When $\mathrm{K_{Sr}}$ (12-fold site) in Sr$_{2}$Mg$_{5}$Si$_{3}$ [#35] (on 1 of 6 sublattice sites) is calculated with HSE06, the density of states within about 0.4 eV of the Fermi energy is 0.228 states/eV per atom.
When neutral $\mathrm{V_{Cu}}$ in CuAuF$_{5}$ [#15] (28-site supercell) is calculated with r²SCAN+rVV10, the average outward displacement of the defect's nearest neighbors is 0.176 Å and the maximum displacement of a host atom from its unrelaxed position is 0.641 Å.
When $\mathrm{C_{N}}$ (site 2 of 2) in γ-Nb$_{4}$N$_{3}$ (on 1 of 15 sublattice sites) is calculated with PBEsol, the density of states within about 0.4 eV of the Fermi energy is 0.416 states/eV per atom.
We ran r²SCAN+D3(BJ) on a 2D slab of GeSbTe [#52] (N = 2 layers) and found that its E$_{vac}$ − E$_{CBM}$ is 3.92 eV.
When Ag3 F1 S2 Se1 Te1 [Cm, monoclinic] is calculated with LDA (remark: doubtful: it includes the strain energy of another functional's geometry), the mixing energy relative to Ag$_{3}$TeS$_{3}$F and Ag$_{3}$TeSe$_{3}$F in the R3m structure is -12.56 meV per atom.
When the Rb$_{2}$ReCl$_{6}$(111) surface [#225] (film 23.0 angstroms in thickness) is calculated with HSEsol (remark: not the ground state), the E$_{vac}$ − E$_{VBM}$ is 6.51 eV.
When a neutral O interstitial in RuRh3Al4 [Pmmm] (32-atom cell, from the pure elements) is calculated with r2SCAN, the formation energy is 0.81 eV.
When the (001) surface of MnSi2 [I4/mmm] (14.6 Å film) is calculated with HISS, the net magnetization is 0.74 μB per atom.
When a 2D slab of CaMgSbI is calculated with HLE17, the E$_{vac}$ − E$_{CBM}$ is 4.38 eV.
We ran HSE03 on $\mathrm{Cd_{Al}}$ (13-fold site) in LaIr$_{2}$PdAl$_{4}$ [#166] (on 1 of 16 sublattice sites) and found that its density of states within about 0.4 eV of the Fermi energy is 0.329 states/eV per atom.
We ran LDA on neutral $\mathrm{V_{Si}}$ (site 3 of 3) in a sheet of silicon arsenide (36-site supercell) and found that its E$_{vac}$ − E$_{VBM}$ is 5.15 eV.
When the Sc$_{2}$ZnN(001) surface [#63] (film 8.8 angstroms in thickness) is calculated with HISS, the calculated VBM–CBM gap is 0.00 eV.
We ran HSE06 on the AgCu$_{9}$(101) surface [#83] (film 12.2 angstroms in thickness) (remark: doubtful: it includes the strain energy of another functional's geometry) and found that its γ$_{surf}$ is 1.45 J m-2.
We ran HSE06 on neutral $\mathrm{V_{Al}}$ (site 5 of 5) in ordered In$_{0.375}$Al$_{0.625}$P$_{0.125}$As$_{0.875}$ [#160] (48-atom supercell, referenced to the pure elements) (remark: doubtful: it includes the strain energy of another functional's geometry) and found that its formation energy is 4.92 eV.
When Mg6Ir [Cmcm] is calculated with r2SCAN, the unit-cell edge length a is 8.373 Å, the unit-cell parameter b is 7.365 Å and the unit cell dimension c is 9.175 Å.
When the Rb$_{2}$AuCl(10$\bar{1}$0) surface [#166] (film 5.4 angstroms in thickness) is calculated with r2SCAN, the E$_{vac}$ − E$_{CBM}$ is 1.57 eV.
When $\mathrm{Si_{Cu}}$ in Cu$_{3}$AsS$_{4}$ [#215] (on 1 of 12 sublattice sites) is calculated with r2SCAN, the unit-cell edge length a is 5.310 Å, the mean dopant-site bond length (CN = 4) is 2.123 Å and the volume change per atom is 2.880 %.
We ran r2SCAN on neutral $\mathrm{V_{Ir}}$ in IrCuAl$_{2}$ [#67] (32-site supercell) and found that its average outward displacement of the defect's nearest neighbors is -0.013 Å and its maximum displacement of a host atom from its unrelaxed position is 0.067 Å.
We ran PBEsol+D3(BJ) on the SrBeAsH(11$\bar{2}$0) surface [#156] (film 9.9 angstroms in thickness) and found that its E$_{vac}$ − E$_{VBM}$ is 4.09 eV.
We ran PBEsol on the Zr$_{2}$S(11$\bar{2}$0) surface [#164] (film 10.6 angstroms in thickness) and found that its work function Φ is 3.40 eV.
We ran PBEsol on Ru$_{4}$RhAl$_{5}$ [#83] and found that its E$_{f}$ is -0.74 eV/atom.
When a neutral O vacancy (site 4 of 4) in CaZrTi2O7 [C2] (33-atom cell) is calculated with DSH, the calculated largest E$_{g}$ near the Fermi energy is 3.905 eV and the calculated gap between the highest occupied and lowest unoccupied levels is 2.951 eV.
When a sheet of Sn2O3 [R-3] (2 layers) is calculated with LDA, the E$_{vac}$ − E$_{CBM}$ is 2.76 eV.
We ran CAM-B3LYP on Ti5Pt5Ge2Si3 [Imm2] and found that its calculated largest E$_{g}$ near the Fermi energy is 4.298 eV and its calculated gap between the highest occupied and lowest unoccupied levels is 4.298 eV.
When the Sc$_{6}$GeTe$_{5}$(100) surface [#12] (film 10.0 angstroms in thickness) is calculated with SOGGA (remark: doubtful: it includes the strain energy of another functional's geometry), the γ$_{surf}$ is 1.02 J m-2.
We ran PBEsol on a (100) film of Ir4Al (about 9 Å thick ({310} on the underlying cubic axes), with Co for the outermost Ir) and found that its average distance from each atom to its closest neighbor is 2.573 Å, its thickness d from the bottommost to the topmost atom is 7.898 Å and its nearest-neighbour separation between a substitutional atom and the host film is 2.452 Å.
We ran MEAM (force field) on the TiV$_{5}$(100) surface [#65] (film 6.4 angstroms in thickness) and found that its γ$_{surf}$ is 2.21 J m-2.
When $\mathrm{Au_{Ag}}$ (next to 8 Ag and 4 Zn) in Ag$_{4}$Zn [#12] (on 1 of 28 sublattice sites) is calculated with HSE06, the density of states within about 0.4 eV of the Fermi energy is 0.230 states/eV per atom.
We ran HSE06 on a neutral Cl-on-Br antisite (site 2 of 2) in Cs2IrClBr5 [I4mm] (36-atom cell) and found that its spin polarisation of the electronic states near the Fermi level is -78.32 %, its total spin magnetic moment of the cell is 4 μ_B and its maximum local spin moment is 0.679 μ_B.
When $\mathrm{Cd_{Zn}}$ in AgZnGa [#107] (on 1 of 9 sublattice sites) is calculated with SOGGA11, the density of states within about 0.4 eV of the Fermi energy is 0.247 states/eV per atom.
When Co$_{2}$Ni$_{3}$Si$_{10}$ [#71] is calculated with PBEsol, the E$_{f}$ is -0.54 eV/atom.
When $\mathrm{W_{Hf}}$ (14-fold site) in Hf$_{4}$NiGe$_{4}$ [#12] (on 1 of 12 sublattice sites) is calculated with optB88-vdW (remark: doubtful: it includes the strain energy of another functional's geometry), the substitutional energy is 2.46 eV.